DFT results

SnHgCu₂Se₃Te in Cm, no. 8 by rVV10 → near-Fermi-level density of states (DOS, window half-width ≈ 0.2 eV) 0.089 states/eV per atom
TiRu2Ge in Fm-3m, +3.6% shear strain between [110] and [001] by OFR2 → near-Fermi-level density of states (DOS, window half-width ≈ 0.2 eV) 0.056 states/eV per atom, energy relative to the unstrained structure 7.025 meV atom⁻¹, shearing stress 4.445 GPa
hexagonal Pd₂Ge, under biaxial strain of +3% in the (0001) plane, other dimensions fixed by r2SCAN meta-GGA → near-Fermi-level density of states (DOS, window half-width ≈ 0.2 eV) 0.249 states/eV per atom, energy relative to the unstrained structure 29.33 meV atom⁻¹, mean biaxial stress (tension positive) 9.590 GPa
HfSe in P6₃/mmc, no. 194, using the TiSe cell parameters by DFT (PBEsol) → near-Fermi-level density of states (DOS, window half-width ≈ 0.2 eV) 0.339 states/eV per atom, mean magnitude of the group velocity on the Fermi surface 4.574 10⁵ m/s